Formula & Symmetry & Case & Method & Remark & Result \\
\hline
cubic MgAg$_{2}$Zn & #225 & Mg-site Li (Li$_{\mathrm{Mg}}$), 1 out of 8 & GGA-PBEsol & doubtful & substitution energy -0.05 eV \\
monoclinic RbSnCl$_{3}$ (100) surface & #11 & 11.0 Å thick film & r2SCAN+D3(BJ)-ATM & - & ionization potential 6.17 eV \\
TaVO5 & Pmc21 & - & r²SCAN & - & lattice constant a 3.408 Å; lattice constant b 5.155 Å; lattice constant c 12.16 Å \\
monoclinic PtTe$_{5}$ (100) surface & #10 & 5.1 Å thick film & HSE & - & density of states within about 0.2 eV of the Fermi level 0.442 states/eV per atom \\
hexagonal Sc$_{4}$GaC$_{2}$Sb & #187 & - & GGA-PBEsol & - & density of states within about 0.4 eV of the Fermi level 0.440 states/eV per atom \\
2H-barium nickelate & #194 & $\mathrm{Mo_{Ni}}$ center, 25% Mo & HSE & - & lattice constant a 5.721 Å; lattice constant c 4.955 Å; mean distance from the doped site to its 6 nearest neighbours 1.918 Å; change in volume per atom 6.593 % \\
sigma-Ni$_{2}$P$_{2}$O$_{7}$ & - & neutral P vacancy (V$_{\mathrm{P}}$), cell size N$_{atoms}$ = 44 & HSE & not the ground state; doubtful & computed widest gap near the Fermi level 1.018 eV \\
orthorhombic Nb$_{14}$RuPt & #65 & neutral Nb vacancy (V$_{\mathrm{Nb}}$) (site 2 of 6), supercell size: 32 atoms, reference: pure elements & HSE & doubtful: it includes the strain energy of another functional's geometry & formation energy 3.34 eV \\
tetragonal Mg$_{2}$VRh$_{5}$B$_{2}$ & #127 & vanadium-site Fe (Fe$_{\mathrm{V}}$), 1 out of 4 & r2SCAN+rVV10 & - & density of states within about 0.4 eV of the Fermi level 0.314 states/eV per atom; spin polarisation near the Fermi level 20.93 %; net spin moment of the cell 5.483 μB; largest spin moment on one atom 3.423 μB \\
rhombohedral Mg$_{8}$MnNi$_{15}$ & #166 & - & PBEsol+DMFT & - & largest lasting moment of a d shell in the paramagnet 3.178 μB; largest instantaneous moment of a d shell 3.392 μB \\
tetragonal ScPt$_{2}$Si$_{2}$ (100) surface & #129 & 5.8 Å thick film & r2SCAN+SOC & doubtful: it includes the strain energy of another functional's geometry & surface energy 1.65 J/m2 \\
cubic LuPo (110) surface & #225 & 13.0 Å thick film & r²SCAN & - & mean distance to the nearest neighbour 3.073 Å; distance between the film's outermost nuclei 11.77 Å; shortest distance between two atoms 3.038 Å \\